DFT results

Formula & Symmetry & Case & Theory & Remark & Result \\
\hline
Ti$_{2}$FeCoNi$_{2}$GaAl & Pmm2, No. 25 & - & MVS & - & average DOS within approximately ±0.2 eV of the Fermi level 0.460 states/eV per atom; spin polarization near the Fermi level 37.75 %; maximum local spin moment 1.616 μ_B \\
V2PdSi2 & P4/mbm & -2.25% biaxial strain in the (001) plane & DFT (r2SCAN) & - & relative change in the (001) interplanar spacing 2.931 % \\
intermetallic PuFe$_{2}$ & P6$_{3}$/mmc, No. 194 & - & TASK & doubtful: the cells may be in different spin or electronic states, so their differences needn't come from the stated change & average DOS within approximately ±0.4 eV of the Fermi level 2.181 states/eV per atom \\
intermetallic MnPd$_{3}$Zn$_{4}$ & P4/mmm, No. 123 & -2% biaxial strain in the (001) plane & PBEsol+DMFT & - & long-time d-shell moment in the paramagnet (maximum over sites) 2.850 μ_B; largest instantaneous d-shell moment m$_{inst}$ 3.117 μ_B \\
Bi$_{2}$STeH$_{2}$ & P$\bar{3}$m1, No. 164 & - & PBEsol+SOC & - & average DOS within approximately ±0.2 eV of the Fermi level 0.167 states/eV per atom \\
CH$_{8}$N$_{4}$O$_{4}$Te & P$\bar{1}$, No. 2 & +1% biaxial strain in the (100) plane & SevenNet-0+D3(BJ) (machine-learned potential) & - & elastic strain energy 0.100 meV per atom; average in-plane stress (tensile positive) 0.154 GPa \\
MnZn3Pt12 & Im-3m & - & DFT (r2SCAN) & - & enthalpy of formation -0.4 eV atom⁻¹ \\
Si$_{3}$NbC$_{2}$N$_{2}$ & R3m, No. 160 & - & AM05 & - & average DOS within approximately ±0.2 eV of the Fermi level 0.236 states/eV per atom \\